Computed values

## β-Si3N4(0001) surface terminated with 6.0 NH2 and 6.0 NH per nm², band of the rock of NH2 bonded to Si (3 modes per cell) at the reacting site before the step N-H* + HfCp(NMe2)3 → N-Hf(C5H5)(NMe2)2* + HNMe2, A_cell = 1.5 nm²
r²SCAN+rVV10 results
remark: not checked against measurements
IR intensity per cell with the field normal to the surface: 5.1 km/mol